Calculated properties

compound, space group, case, functional, remark, result
glassy InGaZnO4, -, "Ga atom (bonded to 4 O; 3.81 Å from the defect) at an O vacancy holding two H (charge 0; as two H on metals; the missing O was bonded to 1 Ga and 2 Zn; nearest metals Zn at 1.5 Å, Zn at 2.7 Å, Zn at 2.8 Å, Zn at 3.5 Å and Ga at 3.5 Å)", r2SCAN, not checked against measurements; a learned potential made the glass; the structure isn't a minimum in HSE06; includes a lasting rearrangement of the glass; with the core hole its sign may differ, initial-state Ga 1s core-level binding energy shift relative to the Ga average in the defect-free film 0.03 eV; defect-induced initial-state shift in the Ga 1s binding energy of the same atom 0.34 eV
an isolated pair of neutral Cr and Cu atoms, -, "lowest electronic state found, spin-unrestricted", scalar-relativistic r2SCAN, -, Nα − Nβ at R = 1.2 Å 5; Nα − Nβ at R = 1.3 Å 5; Nα − Nβ at R = 1.4 Å 5; Nα − Nβ at R = 1.5 Å 5; Nα − Nβ at R = 1.6 Å 5; Nα − Nβ at R = 1.8 Å 5
"Pb-doped, O-deficient anatase TiO2 (1 Pb_Ti + 1 V_O in 16 f.u.)", -, "lowest arrangement found, stress-free, space group Pm, the ideal anatase cell's axes a ≤ b, single domain at 0 K and fixed strain", LDA, the same calculation in r2SCAN+rVV10 missed its lab check, dielectric constant along b between fields of ±1 MV/cm 61.7; induced polarization ΔP along b at E = 1 MV/cm 5.37 μC/cm2; energy storage density at 1 MV/cm along b 2.54 J/cm³
hafnium-alloyed rutile TiO2 containing 1 Hf in place of Ti per 8 formula units, -, "film with +2% biaxial strain in the (001) plane, P1 symmetry, ideal rutile frame with a ≤ b", PBEsol, not checked against measurements; functionals disagree on how polar it is; undoped rutile TiO2 comes out much too soft; includes local shifts around the defects, average polar shift of Ti in the a direction 0.040 Å; average polar shift of Ti in the b direction 0.022 Å; average c-axis polar displacement of titanium atoms 0.001 Å
bare Mo(110) surface, -, "C atom (bonded to 3 H and C; C-C 1.53 Å) of intact adsorbed ZnEt2, at a coverage of 0.89/nm²", r2SCAN on r2SCAN+rVV10 geometries, "at best metastable, as a reacted form is lower", C Bader charge (ground state) 0.04 e
"H-transfer step from adsorbed SiHCl3 to the Ni(111) surface, SiHCl3* → SiCl3* + H*", -, -, harmonic transition-state theory on RPBE//rev-vdW-DF2, "the path may rise further; it probably has a faster way to split; only an estimate, as no saddle converged; further bonds break past the saddle; the reactant is unbound in this method, so this means little", log10 of the rate constant of the forward reaction in s⁻¹ at 200 °C 13.0; log10 of the rate constant of the forward reaction in s⁻¹ at 300 °C 13.1; log10 of the rate constant of the forward reaction in s⁻¹ at 400 °C 13.1
C vacancy near the interface of SiO2 on 4H-SiC(11-20), -, "interface 2, 6.8 Å deep in SiC (4H polytype), site with Si coordination number 4", r2SCAN, one site in one model; a metastable level in HSE06; the same calculation in HSE06 missed its lab check, (0/-1) charge transition level above the VBM of 4H-SiC 2.35 eV; (-1/-2) charge transition level above the VBM of 4H-SiC 2.35 eV
N on O's site in a stack of monoclinic HfO2(010) between W(110) electrodes, -, "1.5 Å from the electrode's outer plane at interface 1, at a site bonded to 1 Hf + 2 W, 9.4×10¹³ per cm²", PBEsol, one site in one model; the defect moves or rebonds away from this site; includes a wider rearrangement of the stack; only its sign was checked against measurements, change in the barrier to electrons at the gate electrode (positive when the effective work function goes up) 0.05 eV
reaction Ru(EtCp)(dmpd)* + O* → Ru(cyclo[C(CHCH3)CHCHCHCH])(dmpd)* + OH* on Ru(0001), -, "dmpd: 2,4-dimethylpentadienyl", r2SCAN+rVV10//rev-vdW-DF2, "the same calculation in rev-vdW-DF2 missed its lab check; an adsorbed state has a lower form, perhaps behind a barrier; no saddle, and the path may rise further", "maximum energy along the proposed reaction path, relative to the separately adsorbed reactants 1.56 eV"
4H-SiC, "P63mc, no. 186", "O–N complex (O(i)–N(i)), 4H polytype, charge 0, spin 1/2, about Cs symmetry, nucleus: Si with 4 C at 1.84 to 1.89 Å, 2.67 Å from the atom with the most spin, mean of 2 alike", r2SCAN on HSE06 geometries, this charge is never the stable one, spin density integrated over the atom's Voronoi cell 0.067 electrons
zincblende Ge0.5Si0.5, "F-43m, no. 216", "Re substituting for Si, Δμi = 0 for all elements, relative to the elemental phases", rev-vdW-DF2 with HSE06 band edges, not checked against measurements, midgap formation energy 3.24 eV; thermodynamically stable charge state at EF = E_VBM + Eg/2 -1 e
α-cristobalite SiO2(101) with 4.9 single silanols per nm², -, "etch step (*O)SiF3 + HBr(g) → *OH + SiBrF3(g) (HBr breaking the last Si-O back bond; once the site has reacted with 2 HF), 1.63 nm² cell", transition-state theory on rev-vdW-DF2//r2SCAN+rVV10, r2SCAN+rVV10 missed its lab check on barriers; a higher saddle may lie on the way; the saddle covers only a later part of the step, log10 of the reaction rate per free site in s⁻¹ from the gas phase at 1 Torr and 25 °C -15.0; log10 of the reaction rate per free site in s⁻¹ from the gas phase at 1 Torr and 250 °C -7.8; log10 of the reaction rate per free site in s⁻¹ from the gas phase at 1 Torr and 600 °C -3.9; log10 of the barrier-crossing rate constant in s⁻¹ from the path's initial state at 25 °C -9.5; log10 of the barrier-crossing rate constant in s⁻¹ from the path's initial state at 250 °C 0.2; log10 of the barrier-crossing rate constant in s⁻¹ from the path's initial state at 600 °C 5.4